DFT results

Compound & Space group & System & Theory & Remark & Highest-frequency Γ mode without LO–TO splitting [1/cm] \\
\hline
Ni$_{3}$CaB & P4mm, no. 99 & - & HSE06 & without LO-TO splitting & 494 \\
Al$_{3}$Ni$_{5}$ & Cmmm, no. 65 & +2% biaxial strain parallel to (100), zero out-of-plane strain & HSE06 & without LO-TO splitting & 381 \\
γ-MoC & P-6m2 & +2% biaxial strain in the (10-10) plane & HSE06 & without LO-TO splitting & 600 \\
ordered Cd$_{0.25}$Zn$_{0.75}$S$_{0.25}$Se$_{0.75}$ & P3m1, no. 156 & - & r2SCAN & without LO-TO splitting & 315 \\
ordered InP$_{0.75}$As$_{0.25}$ & Pmm2, no. 25 & - & PBEsol & without LO-TO splitting & 326 \\
LuAlO$_{3}$ & P$\bar{6}$m2, no. 187 & - & PBEsol & without LO-TO splitting & 751 \\
V$_{3}$Hf & Fm$\bar{3}$m, no. 225 & - & PBEsol & without LO-TO splitting & 230 \\
ordered Mg$_{0.4}$Zn$_{0.6}$S$_{0.2}$Te$_{0.8}$ & R3m, no. 160 & (11$\bar{2}$0) biaxial strain, ε = +1.5% & PBEsol & without LO-TO splitting & 344 \\